Compound  System  Theory  Remark  Result
initially clean Pd(111) after adsorption of 3.8 O atoms per nm²  reaction O(g) → O(surface), 0.79 nm² cell  rev-vdW-DF2//r2SCAN+rVV10  r2SCAN+rVV10 missed its lab check; its electronic state is in doubt; r2SCAN+rVV10's magnetism here may be an artefact  mean reaction energy (from zero up to this coverage) -4.49 eV
polar o-Hf0.5Zr0.5O2 co-doped on the cation sublattice with Ba (6.25%) and Nb (12.5%)  stress-free, one quasi-random Hf13Zr13Nb4Ba2O64 cell  r2SCAN+rVV10  not checked against measurements  mean optical permittivity 5.10